Calculated properties

| Compound | Space group | Case | Theory | min. optical phonon freq. at Γ (imag. as negative) [1/cm] |
|---|---|---|---|---|
| N | C2/c, no. 15 | at 8 GPa | r2SCAN+D3(BJ) | 128.6 |